{"compound": "orthorhombic BiIn2Ba", "space_group": "Cmcm, orthorhombic", "system": "gap: HSE06, wavelength: 193, period: 100, width: 30, height: 150", "method": "Meep, on r2SCAN", "193 nm extinction ratio as a wire-grid polarizer [dB]": 9.0, "WGP transmission T (λ = 193 nm) [%]": 27}